Task: estimate the PBEsol result for W2CoRh (space group Pmm2, orthorhombic).
Answer: ν_VRH 0.301, v_L (polycrystal) 5.582 km/s, isotropic aggregate V_S 2.980 km/s and θ_D from the mean sound velocity 414.7 K